## an O vacancy with added 2 H near the interface of Al2O3 on Ge(001), 0.4 Å into the amorphous Al2O3 from interface 1, the upper (001) face of Ge against Al2O3
HSE06 results
remark: one site in one model; the passivant doesn't stay bonded at the defect; not checked against measurements
binding energy (positive if bound) relative to 2 separate atoms of interstitial H 5.8 Å into the amorphous Al2O3 (Fermi level at mid-gap of Ge): -0.57 eV
binding energy (positive if bound) relative to 2 separate atoms of interstitial H 5.8 Å into the amorphous Al2O3 (Fermi level at the CBM of Ge): 0.09 eV